{"formula": "B2 CoGa", "sg": "Pm-3m, #221", "xc": "r2SCAN, for the best-conducting or the mean polarisation", "remark": "above a zero of ε1 at 1.49 eV that is too damped to count", "lowest plasmon energy ħω_p (highest-conductivity or averaged polarization) [eV]": 19.69}
{"formula": "MgSc2S3", "sg": "I4/mmm", "xc": "r2SCAN, for the best-conducting or the mean polarisation", "lowest plasmon energy ħω_p (highest-conductivity or averaged polarization) [eV]": 2.43}